DFT results

clean p(2×2)-reconstructed Si(100) surface with asymmetric (buckled) dimers after uptake of 1.7 F atoms/nm², reaction F(g) → F(surface), 1.18 nm² supercell; r2SCAN+rVV10 (remark: this method missed its lab check on metals); average ΔE of reaction over the coverage range from zero to the present coverage: -5.72 eV
amorphous-phase In2O3, O atom (of a hydroxyl; neighbours In at 2.25 Å (which has 5 O), In at 2.30 Å (6 O), In at 2.35 Å (6 O); H at 0.996 Å; 1.0 Å from the defect) at interstitial H (charge +1; as a hydroxyl; nearest metals In at 2.6 Å, In at 2.6 Å, In at 2.9 Å, In at 3.0 Å and In at 3.2 Å); LAK ΔSCF on r2SCAN geometries (remark: a learned potential made the glass; without the cell's charged background, about 0.2 eV higher per unit of positive charge); O 1s binding energy relative to the average for oxygen in the defect-free film: 1.60 eV
Pt in place of one Ir atom 2.3 Å below the Al/Ir-terminated IrAl(110) surface; rev-vdW-DF2; vertical position of Pt above the clean surface's outermost atoms: -2.32 Å; Δr(Pt) relative to the lattice site: 0.02 Å; Pt–Al nearest-neighbour distance: 2.58 Å; Pt–Ir nearest-neighbour distance: 2.97 Å; Pt Bader charge: -1.67 e; maximum atomic displacement d_max in the host: 0.09 Å
gas-phase dissociative electron attachment e⁻ + MoCpCl(CO)3 → MoCpCl(CO)2⁻ + CO; r2SCAN-D4//ωB97X-D3(BJ) (remark: not checked against measurements); thermochemical threshold at 0 K: -0.87 eV